Calculated properties

| compound | case | theory | remark | base-10 logarithm of the uptake rate on Pt(111) relative to SiO2 at 250 °C |
|---|---|---|---|---|
| Pt(111) (clean) vs. a-SiO2 (4.1 OH nm⁻²) | initial uptake of MoCl5 after the inhibitor bis(dimethylamino)dimethylsilane (100 Pa; a layer with a one-molecule gap in each cell wherever it stays), precursor at 10 Pa | transition-state theory on r2SCAN+rVV10 (no better than guessing on published processes) | this method missed its lab check on sticking probabilities; first steps on ideal surfaces, not a film's selectivity; one patch of a glass that a learned potential made; the slab has a lower form; this approach missed its lab check on selectivity; uptake on Pt(111) may be too high | 4.9 |